Simulation summary

Crystal, Symmetry, Theory, ΔEf [eV/atom], lab value
GaSm4SbS9, Aea2, revPBE, -1.49, -
Ta2Rb3AsS11, Cc, "r2SCAN+rVV10, corrected for spin-orbit coupling", -1.00, -
alpha-cesium antimony chloride, P321, SCAN, -1.64, -
hexagonal niobium disilicide, -, r2SCAN0, -0.64, "formation enthalpy -138.1 kJ/mol (hexagonal, 298 K)"